First-principles data

cubic NiHfSi in F-43m, -0.75% biaxial strain in the (001) plane
functional: PBEsol
energy relative to the unstrained cell: 1.966 meV/atom
mean in-plane stress, positive in tension: -2.506 GPa

CuBiOTe in P4/nmm, +0.5% biaxial strain in the (001) plane
functional: MACE-MPA-0 (machine-learned potential)
energy relative to the unstrained cell: 0.344 meV/atom
mean in-plane stress, positive in tension: 0.543 GPa